- Pd8Au3 (space group C2/m), Pt substituting for Au (next to 12 Pd), 1 in 9: GAM (remark: doubtful: it includes the strain energy of another functional's geometry) substitution energy 0.31 eV